Computed values

## rock-salt HfN (Fm-3m), (001) surface, 9.0 Å film
PBE results
remark: doubtful: it includes the strain energy of another functional's geometry
surface energy: 1.43 J/m²

## fergusonite YNbO4 (C2/c), (010) surface, 11.1 Å film
PET-OMAD-S+D3(BJ) (machine-learned potential) results
surface energy: 1.66 J/m²

## (010)-oriented ordered Cd0.75Zn0.25S0.5Se0.5 surface (Cm, monoclinic), 6.2 Å film
PBEsol results
surface energy: 0.38 J/m²

## (0001)-oriented hexagonal CrSi2 surface, 6.3 Å film
PBEsol results
surface energy: 2.15 J/m²

## (10-10)-oriented wurtzite MgTe surface (P6_3mc, hexagonal), 8.0 Å film
PBE results
surface energy: 0.28 J/m²

## RuFe2Ni (P4/mmm), (110) surface, 4.2 Å film
AM05 results
remark: doubtful: it includes the strain energy of another functional's geometry
surface energy: 2.58 J/m²

## (010)-oriented TiCoNi2Al2 surface (Amm2, orthorhombic), 4.1 Å film
PBEsol results
surface energy: 1.98 J/m²

## ZnSnO3 (C2/m), (001) surface, 11.8 Å film
PBEsol results
surface energy: 0.69 J/m²

## rock-salt AgCl (Fm-3m), (001) surface, 14.0 Å film
LDA results
remark: doubtful: it includes the strain energy of another functional's geometry
surface energy: 0.36 J/m²

## (10-10)-oriented WN surface (P6_3mc, hexagonal), 10.1 Å film
PBE results
surface energy: 1.04 J/m²

## (010)-oriented ZrMo2N3 surface (Cmc2_1, orthorhombic), 22.5 Å film
BLYP results
remark: doubtful: it includes the strain energy of another functional's geometry
surface energy: 1.41 J/m²

## (11-20)-oriented ordered Mg0.5Zn0.5Te surface (P3m1, trigonal), 8.9 Å film
PBE results
surface energy: 0.22 J/m²

## Au (I4/mmm), (001) surface, 7.2 Å film
PBE results
remark: doubtful: it includes the strain energy of another functional's geometry
surface energy: 0.95 J/m²
expt.: Au (fcc, Fm-3m): mean surface energy 1.4 J/m²

## (100)-oriented AlB2N3 surface (I-4m2, tetragonal), 4.1 Å film
WC results
remark: doubtful: it includes the strain energy of another functional's geometry
surface energy: 2.90 J/m²

## Ta2W2CN3 (P3m1), (11-20) surface, 7.3 Å film
r2SCAN results
remark: doubtful: it includes the strain energy of another functional's geometry
surface energy: 3.00 J/m²

## TiVO4 (P-421m), (100) surface, 6.8 Å film
MACE-MPA-0 (machine-learned potential) results
surface energy: 0.66 J/m²

## (010)-oriented PtNiGeSi surface (P2_1/m, monoclinic), 7.2 Å film
PBE results
surface energy: 1.38 J/m²

## (110)-oriented B1 MgO surface, 7.5 Å film
r2SCAN results
remark: doubtful: it includes the strain energy of another functional's geometry
surface energy: 2.49 J/m²
expt.: MgO (Fm-3m): mean surface energy 1.2 J/m² (approximate)

## (11-20)-oriented FePd surface (R-3m, rhombohedral), 6.7 Å film
PET-OMat-S (machine-learned potential) results
surface energy: 1.74 J/m²

## (001)-oriented TiSi2-type TiGe2 surface, 13.2 Å film
r2SCAN results
remark: doubtful: it includes the strain energy of another functional's geometry
surface energy: 1.66 J/m²

## Al2PSb (R3m), (11-20) surface, 4.1 Å film
PBE+D3 results
remark: doubtful: it includes the strain energy of another functional's geometry
surface energy: 0.62 J/m²

## FeCo2NiB2 (Fmm2), (110) surface, 3.6 Å film
BLYP results
remark: doubtful: it includes the strain energy of another functional's geometry
surface energy: 1.72 J/m²

## (110)-oriented Mg2AuCd surface (Fm-3m, cubic), 9.4 Å film
WC results
remark: doubtful: it includes the strain energy of another functional's geometry
surface energy: 0.75 J/m²

## (101)-oriented Ni2B surface (I4/mcm, tetragonal), 6.4 Å film
SevenNet-0 (machine-learned potential) results
surface energy: 1.94 J/m²

## (010)-oriented ordered GeS0.5Te0.5 surface (Cm, monoclinic), 4.0 Å film
MACE-MPA-0 (machine-learned potential) results
surface energy: 0.14 J/m²

## (010)-oriented ordered Hf0.25Zr0.5Ti0.25O2 surface (Cmmm, orthorhombic), 6.8 Å film
r2SCAN results
surface energy: 0.77 J/m²

## (001)-oriented rock-salt CsBr surface, 14.4 Å film
revPBE+D3(BJ) results
remark: doubtful: it includes the strain energy of another functional's geometry
surface energy: 0.16 J/m²

## rutile VO2 (P42/mnm), (100) surface, 6.9 Å film
PBE results
surface energy: 0.53 J/m²

## (11-20)-oriented ordered CdS0.5Te0.5 surface (R3m, rhombohedral), 6.7 Å film
LDA results
surface energy: 0.39 J/m²

## (010)-oriented ordered Zr1.5Ti0.5N surface (Amm2, orthorhombic), 7.7 Å film
LDA results
remark: doubtful: it includes the strain energy of another functional's geometry
surface energy: 2.50 J/m²

## (100)-oriented α-cristobalite SiO2 surface, 12.6 Å film
BKS (force field) results
surface energy: 2.85 J/m²
expt.: SiO2 (amorphous): mean surface energy 0.259 J/m² (296 K, surface enthalpy, dried precipitated silica gel, heat of solution calorimetry)

## (11-20)-oriented Ga3P2Sb surface (P3m1, trigonal), 8.0 Å film
vdW-DF-C09 results
remark: doubtful: it includes the strain energy of another functional's geometry
surface energy: 0.73 J/m²